Calculated properties

Within r²SCAN on HSE06 geometries, Ca on Hf's site next to interstitial Cu in monoclinic HfO2 in P21/c (charge 0, spin 1/2, about C1 symmetry, nucleus: O with 1 Cu at 1.93 Å and 3 Hf at 2.14 to 2.21 Å, 1.93 Å from the atom with the most spin) is found to have a ¹⁷O quadrupole coupling constant of -3.17 MHz and a Voronoi spin population of the atom of 0.098 electrons.